Simulation summary

At the r²SCAN level, Ge₂NbO₆ [#162] (remark: doubtful: a missing or small moment may come from starting with too little spin, or none) shows a compression modulus of 248 GPa.

At the EAM (force field) level, Cu₄Ni₃Pt [#10] shows a compression modulus of 157 GPa.

At the PET-OMAD-S (machine-learned potential) level, NaZn2AlSe4 [P1] shows a compression modulus of 41 GPa.

At the PET-OMat-S (machine-learned potential) level, CuTi₇ [#139] shows a compression modulus of 104 GPa.

According to PET-OMat-S (machine-learned potential), CoIrNb₆ [#139] has a compression modulus of 188 GPa.

According to r²SCAN, CoGe₂Y [#63] has a compression modulus of 114 GPa.

According to PBEsol, AlCrF₆ [#148] has a compression modulus of 39 GPa.

According to PET-OMat-S (machine-learned potential), FeCo2B4 [Immm] has a compression modulus of 283 GPa.